{"compound": "B2 InY", "space_group": "Pm-3m, No. 221", "system": "neutral C interstitial, 32-atom cell, Y-rich", "method": "BEEF-vdW", "remark": "doubtful: it includes the strain energy of another functional's geometry", "energy of formation [eV]": 0.6}